Formula & Symmetry & System & Theory & Remark & Result \\
\hline
c-Si & - & O_Si defect, total magnetic moment 0 μB for q = 0 and 1 μB for q = -1 & r2SCAN meta-GGA & it has rearranged away from the named sites; such values missed their lab check & E_rel (q = 0, from the q = -1 geometry) 0.10 eV; Huang–Rhys factor for lattice relaxation after the charge-state change -1 → 0, evaluated in charge state 0 6.2; effective phonon energy ħΩ in charge state 0, along the 0/-1 configuration coordinate 17 meV; E_rel (q = -1, from the q = 0 geometry) 0.11 eV; Huang–Rhys factor for lattice relaxation after the charge-state change 0 → -1, evaluated in charge state -1 6.3; effective phonon energy ħΩ in charge state -1, along the 0/-1 configuration coordinate 18 meV \\
beta-Ga₂O₃ & - & Mo_Ga defect, 6-fold O-coordinated Ga site, mean distance 2.00 Å, total magnetic moment 1 μB for q = +2 and 2 μB for q = +1 & HSE06 hybrid DFT & such values missed their lab check & E_rel (q = +2, from the q = +1 geometry) 0.99 eV; Huang–Rhys factor for lattice relaxation after the charge-state change +1 → +2, evaluated in charge state +2 20; effective phonon energy ħΩ in charge state +2, along the +2/+1 configuration coordinate 44 meV; E_rel (q = +1, from the q = +2 geometry) 1.01 eV; Huang–Rhys factor for lattice relaxation after the charge-state change +2 → +1, evaluated in charge state +1 20; effective phonon energy ħΩ in charge state +1, along the +2/+1 configuration coordinate 43 meV \\
4H-SiC & - & O_C–N_C complex, C h site and C k site, spin polarization 1 μB at q=0, 0 μB at q=-1, metastable atomic arrangement at q=0 & HSE06 hybrid DFT & one charge is never the lowest (negative U); it has rearranged away from the named sites; such values missed their lab check & E_rel (q = 0, from the q = -1 geometry) 0.73 eV \\
alpha-Al₂O₃ & - & V_O–C_Al complex, total magnetic moment 1 μB for q = -2 and 0 μB for q = -3, metastable configuration at q = -2 & HISS & it has rearranged away from the named sites; the same atoms are lower as another defect; one charge is never the lowest (negative U); a lower electronic state was found; such values missed their lab check & E_rel (q = -3, from the q = -2 geometry) 5.21 eV \\
monoclinic HfO₂ & P2₁/c & V_O–Sc_Hf complex, 4-fold Hf-coordinated O site, mean distance 2.20 Å, total magnetic moment 0 μB for q = -1 and 1 μB for q = -2 & HSE06 hybrid DFT & the pair isn't bound at some charges; from an extrapolated curve; such values missed their lab check & E_rel (q = -2, from the q = -1 geometry) 0.66 eV; Huang–Rhys factor for lattice relaxation after the charge-state change -1 → -2, evaluated in charge state -2 17 \\
wurtzite GaN & - & Li_Ga–B_Ga complex, total magnetic moment 1 μB for q = +1 and 0 μB for q = 0, metastable configuration at q = 0 & HISS & the same atoms are lower as another defect; such values missed their lab check & E_rel (q = +1, from the q = 0 geometry) 1.40 eV; Huang–Rhys factor for lattice relaxation after the charge-state change 0 → +1, evaluated in charge state +1 55; effective phonon energy ħΩ in charge state +1, along the +1/0 configuration coordinate 23 meV; E_rel (q = 0, from the q = +1 geometry) 1.18 eV; Huang–Rhys factor for lattice relaxation after the charge-state change +1 → 0, evaluated in charge state 0 38; effective phonon energy ħΩ in charge state 0, along the +1/0 configuration coordinate 28 meV \\
HfZrO4 & Pc & vacancy of O next to a vacancy of O, on the O site with 2 Hf + 1 Zr neighbours at a mean 2.11 Å and the O site with 2 Hf + 2 Zr neighbours at a mean 2.19 Å, net spin 0 μB at charge +2 and 1 μB at charge +1 & DD-r²SCAN & a lower electronic state was found; such values missed their lab check & E_rel (q = +2, from the q = +1 geometry) 1.23 eV; Huang–Rhys factor for lattice relaxation after the charge-state change +1 → +2, evaluated in charge state +2 42; effective phonon energy ħΩ in charge state +2, along the +2/+1 configuration coordinate 24 meV; E_rel (q = +1, from the q = +2 geometry) 1.24 eV; Huang–Rhys factor for lattice relaxation after the charge-state change +2 → +1, evaluated in charge state +1 42; effective phonon energy ħΩ in charge state +1, along the +2/+1 configuration coordinate 25 meV \\
cubic GaAs & - & V_As–Si_As complex, total magnetic moment 0 μB for q = +2 and 1 μB for q = +1 & DD-r²SCAN & one charge is never the lowest (negative U); such values missed their lab check & E_rel (q = +2, from the q = +1 geometry) 0.54 eV; Huang–Rhys factor for lattice relaxation after the charge-state change +1 → +2, evaluated in charge state +2 41; effective phonon energy ħΩ in charge state +2, along the +2/+1 configuration coordinate 13 meV; E_rel (q = +1, from the q = +2 geometry) 0.36 eV; Huang–Rhys factor for lattice relaxation after the charge-state change +2 → +1, evaluated in charge state +1 29; effective phonon energy ħΩ in charge state +1, along the +2/+1 configuration coordinate 12 meV \\
w-AlN & - & K_Al defect, total magnetic moment 0 μB for q = 0 and 1 μB for q = -1 & HSE06 hybrid DFT & the spin is unsure; may be a broken-symmetry spin state; such values missed their lab check & E_rel (q = 0, from the q = -1 geometry) 0.76 eV; Huang–Rhys factor for lattice relaxation after the charge-state change -1 → 0, evaluated in charge state 0 16; effective phonon energy ħΩ in charge state 0, along the 0/-1 configuration coordinate 39 meV; E_rel (q = -1, from the q = 0 geometry) 0.78 eV; Huang–Rhys factor for lattice relaxation after the charge-state change 0 → -1, evaluated in charge state -1 16; effective phonon energy ħΩ in charge state -1, along the 0/-1 configuration coordinate 41 meV \\